| formula | theory | remark | electron barrier [eV] | hole barrier [eV] |
|---|---|---|---|---|
| HoRh(110)/RbCl(110) stack, lattice match 4 | r²SCAN+rVV10 with HSE06 band edges | this method failed a lab check: a barrier's change between two metals on one substrate; 4f levels left out | 0.936 | 5.36 |